DFT results

aluminum nitride, Pb_{Al}, charge state +1
functional: DFT-PBEsol
remark: from a small supercell, whose images affect the defect strongly
smallest eigenvalue of the on-site force-constant matrix of Pb: 21.6 eV/Å²
middle eigenvalue of the on-site force-constant matrix of Pb: 23.5 eV/Å²
largest eigenvalue of the on-site force-constant matrix of Pb: 23.5 eV/Å²